First-principles data

## hexagonal KAgSO₄ in P6₃, hexagonal
r2SCAN shifted to the HSE06 gap results
static index of refraction (electronic only): 1.60
high-frequency dielectric constant ε∞: 2.56
real part of the complex refractive index at 589 nm: 1.61
optical anisotropy Δn in the long-wavelength limit: 0.011
birefringence at a wavelength of 589 nm: 0.012
Abbe number: 60

## Sr4PdPt in P4/mmm
DFT (r2SCAN) results
imaginary part of the dielectric constant due to interband transitions at 3 eV: 2.9
imaginary part of the dielectric constant due to interband transitions at 5 eV: 4.6

## monoclinic LaRhF₇ in P2₁/c, monoclinic
DFT (r2SCAN) results
electron density-of-states effective mass: 38 m_e
conduction-band effective DOS at 300 K: 6e+21 cm⁻³
energy separation to the next conduction band of the same spin: 0.00 eV
effective mass of a hole (m*h): 20 m_e
density of states effective mass of holes: 16 m_e
effective valence band density of states (300 K): 1.7e+21 cm⁻³

## tetragonal Au₅SnSi in P4/mmm, tetragonal
DFT (r2SCAN) results
elastic constant C11: 148 GPa
elastic constant C12: 102 GPa
elastic constant C13: 103 GPa
elastic constant C33: 147 GPa
elastic constant C44: 11.1 GPa
elastic constant C66: 15.9 GPa

## cubic Ti₇VN₈ in Fm3̄m, cubic
DFT (r2SCAN) results
distance between the nearest titanium and nitrogen atoms: 2.10 Å
distance between the nearest vanadium and nitrogen atoms: 2.12 Å

## monoclinic Mn₁₃Al₄Sb₂Si₂O₂₈ in C2/m, monoclinic
r2SCAN+U results
electron density-of-states effective mass: 0.30 m_e
conduction-band effective DOS at 300 K: 4.2e+18 cm⁻³
energy separation to the next conduction band of the same spin: 1.17 eV
ΔE from CBM to opposite-spin CBM: 0.03 eV
effective mass of a hole (m*h): 27 m_e
density of states effective mass of holes: 11 m_e

## monoclinic NiTi₂O₅ in C2/c, monoclinic
r2SCAN+U results
G: 85.3 GPa
E: 223 GPa
Poisson's ratio (μ): 0.31
mass per unit volume: 4.65 g/cm³
incompressibility K: 192 GPa
Ranganathan–Ostoja-Starzewski anisotropy index: 0.15

## tetragonal Sr₂Au₃Zn₄Al in P4̄m2, tetragonal
DFT (r2SCAN) results
L* value: 87
redness (a*): -1
b*: 4
CIE 1976 a,b chroma: 4